| formula | symmetry | system | functional | remark | ΔE^f (q = -2, EF = Ev, hydrostatic, ΔV/V0 = -1.5%) [meV] | ΔE^f (q = -2, EF = Ev, hydrostatic, ΔV/V0 = +1.5%) [meV] | formation energy shift for q = -2 at EF = EV under +2% in-plane biaxial strain on (001), energetically preferred orientation [meV] | formation energy at +1% strain under [110] uniaxial stress relative to the unstrained crystal, charge state -2, energetically most favourable orientation, Fermi level at the valence band maximum [meV] |
|---|---|---|---|---|---|---|---|---|
| cubic BAs | F-43m | vacancy of B next to interstitial H, in its lowest form at each charge | HSE06 | not checked against measurements | 29 | -37 | -492 | -124 |